Calculated properties

compound  symmetry  functional  mass density [g/cm3]  mean distance to the closest neighbouring atom [angstrom]  unit-cell parameter a [angstrom]  unit cell dimension b [angstrom]  c [angstrom]  avg. distance from Au to its 6 NNs [angstrom]
indium silver gold arsenide (In₄AgAu₃As₈)  P1̄  PBEsol  8.441  2.581  6.337  7.990  8.361  2.714